Calculated properties

Calculations on Ta3Ni2 in I4/mmm with DFT-PBEsol yield a density of states within about 0.2 eV of the Fermi energy of 0.755 states/eV per atom, a polycrystalline shear modulus in the Voigt-Reuss-Hill approximation of 62.94 GPa, a Hill Young's modulus EH of 172.5 GPa, a stiffness matrix element C11 of 264.6 GPa, a stiffness matrix element C12 of 229.8 GPa and a stiffness matrix element C13 of 179.1 GPa.
Calculations on SbB3N2P2 in P3m1 with MS-B86bl yield a density of states within about 0.2 eV of the Fermi energy of 0.126 states/eV per atom.
With vdW-DF-cx, we obtain for Ge3S2Te4 in P3m1 (on the lattice of Hf3S2Te4) a density of states within about 0.2 eV of the Fermi energy of 0.602 states/eV per atom.
Calculations on ScHf2VC4 in P2/m (-4.5% biaxial strain in the (010) plane) with DFT-PBEsol yield a density of states within about 0.2 eV of the Fermi energy of 0.198 states/eV per atom, a strain-induced change in total energy of 83.92 meV/atom and an average in-plane stress (σxx + σyy)/2 (tensile > 0) of -28.06 GPa.